{"formula": "baddeleyite-type HfO2", "case": "Ir at an interstitial site, charge 0, spin 1/2, about C1 symmetry, nucleus: O with 1 Ir at 2.08 Å and 3 Hf at 2.14 to 2.16 Å, 2.08 Å from the atom with the most spin", "xc": "r2SCAN on HSE06 geometries", "remark": "this charge is never the stable one; in a test radical the isotropic part was over 25% off the all-electron value", "isotropic ¹⁷O hyperfine coupling a [MHz]": -5.64, "axial ¹⁷O hyperfine coupling b (A∥ = a + 2b) [MHz]": -2.45}
{"formula": "theta-Al2O3", "case": "N dopant on an O site adjacent to an Al vacancy, charge 0, spin 1, on the Al site with 4 O at a mean 1.77 Å and the O site with 3 Al at a mean 1.83 Å, about Cs symmetry, nucleus: O with 4 Al at 1.84 to 1.99 Å, 2.55 Å from the atom with the most spin, mean of 2 alike", "xc": "hybrid DFT (HSE06)", "isotropic ¹⁷O hyperfine coupling a [MHz]": -4.43, "axial ¹⁷O hyperfine coupling b (A∥ = a + 2b) [MHz]": -1.89, "quadrupole coupling eQVzz/h of ¹⁷O [MHz]": -1.01, "field-gradient asymmetry η": 0.20, "net spin on the atom (in its Voronoi cell) [electrons]": 0.020, "net s spin on the atom (in its PAW sphere) [electrons]": 0.001}
{"formula": "baddeleyite (ZrO2)", "case": "Cl dopant on an O site adjacent to an Y dopant on a Zr site, charge +1, spin 1/2, on the O site with 3 Zr at a mean 2.09 Å, about C1 symmetry, nucleus: O with 3 Zr at 2.21 to 2.30 Å and 1 Cl at 2.37 Å, with the most spin", "xc": "PBEsol on HSE06 geometries", "remark": "this charge is never the stable one", "isotropic ¹⁷O hyperfine coupling a [MHz]": -25.5, "axial ¹⁷O hyperfine coupling b (A∥ = a + 2b) [MHz]": -86.4, "quadrupole coupling eQVzz/h of ¹⁷O [MHz]": -8.81, "net spin on the atom (in its Voronoi cell) [electrons]": 0.568}